Q: What does r2SCAN+rVV10 give for trigonal magnesium cadmium arsenide (MgCd₂As₂) [P-3m1]?
A: The hole effective mass (harmonic mean over directions) is 0.372 mₑ.

Q: What does vdW-DF2 give for Na2CdSnCl6 [R3]?
A: The hole effective mass (harmonic mean over directions) is 2.504 mₑ.

Q: What does DFT (LDA) give for trigonal strontium osmium oxide (Sr₂OsO₆) [P-3]?
A: The hole effective mass (harmonic mean over directions) is 1.642 mₑ.

Q: What does DFT (r2SCAN) give for orthorhombic AlCd₂NO₂ [Cmc2₁] (remark: doubtful)?
A: The hole effective mass (harmonic mean over directions) is 2.580 mₑ.

Task: estimate the DFT (LDA) result for vacancy-ordered double perovskite ZrCs₂Br₆ (remark: doubtful).
Answer: hole effective mass (harmonic mean over directions) 1.014 mₑ

Q: What does r2SCAN+D3(BJ)-ATM give for trigonal rubidium sodium tantalum oxide (Rb₂NaTa₃O₉) [P-3m1] (remark: doubtful)?
A: The hole effective mass (harmonic mean over directions) is 1.496 mₑ.

Task: estimate the DFT (PBEsol) result for rhombohedral AlZnAsS [R3m].
Answer: hole effective mass (harmonic mean over directions) 0.265 mₑ, polycrystalline shear modulus in the Voigt-Reuss-Hill approximation 36.88 GPa, E_VRH 94.66 GPa, elastic constant C11 129.1 GPa and elastic constant C12 47.32 GPa

Q: What does OFR2 give for Ge2S3Se [Pm]?
A: The hole effective mass (harmonic mean over directions) is 0.522 mₑ.

Task: estimate the SG4 result for orthorhombic Zn₃STe₂ [Cmc2₁].
Answer: hole effective mass (harmonic mean over directions) 0.321 mₑ

Task: estimate the rVV10 result for BaBi2O4 [R-3m].
Answer: hole effective mass (harmonic mean over directions) 1.117 mₑ, polycrystalline shear modulus in the Voigt-Reuss-Hill approximation 13.13 GPa, E_VRH 36.81 GPa, elastic constant C11 106.5 GPa and elastic constant C12 88.40 GPa

Task: estimate the DFT (r2SCAN) result for rhombohedral AlGa₃BAs₅ [R3m] (remark: doubtful: the gap is so narrow that the bands may be inverted).
Answer: hole effective mass (harmonic mean over directions) 0.142 mₑ

Task: estimate the mBJ result for orthorhombic Al₃BSbAs₃ [Amm2].
Answer: hole effective mass (harmonic mean over directions) 0.279 mₑ